First-principles data

r²SCAN + a Boltzmann size-effect model run on MoIr3 in P63/mmc, monocrystalline with (11-20) top facet, current flow in the plane of that facet and normal to [0001], zero surface specularity (remark: not checked against measurements; its bulk resistivity comes from a calculation that missed its lab check) finished: thin-film resistivity at 295 K (5 nm thick) = 24.6 μΩ cm, thin-film resistivity at 295 K (10 nm thick) = 19.9 μΩ cm, thin-film resistivity at 295 K (20 nm thick) = 17.3 μΩ cm